Calculated properties

formula  system  method  remark  harm. freq. [1/cm]
α-cristobalite SiO2(101) with 4.9 single silanols per nm²  band of the bend of OH bonded to Si (mixed with the Si-O stretch of OH bonded to Si; one mode per cell) at the reacting site after the step O-MoCl3(OH)* + H2O → O-MoCl2(OH)2* + HCl (earlier: MoCl5 binds at O-H and loses Cl as HCl, then H2O replaces the grafted group's Cl with OH, releasing HCl), 1.6 nm² cell  r²SCAN+rVV10  such values missed their lab check in r2SCAN+rVV10; the product may have lower forms  1010